Computed values

Q: What does r²SCAN+rVV10 give for the (111) face of Pb₃SnTe₄ (space group #123) (terminated by SnTe over PbTe, from the bulk band edges)?
A: The conduction band minimum below the vacuum level is 3.78 eV.

Q: What does HSE06 give for the (101̄7) face of SiAsTe₃ (space group #148) (terminated by Te over Te (out of SiTe), Si (out of SiTe), As, Te and Te, from the bulk band edges)?
A: The conduction band minimum below the vacuum level is 4.01 eV.

Q: What does r2SCAN give for the (010) face of yttrium metaborate (space group #72) (terminated by B over O, from the bulk band edges)?
A: The conduction band minimum below the vacuum level is 2.03 eV.

Task: estimate the HSE06 result for the (001) face of Pr₆RuBr₁₀ (space group #2) (terminated by Br over Br, Br and Pr, from the bulk band edges) (remark: 4f levels left out).
Answer: conduction band minimum below the vacuum level 3.51 eV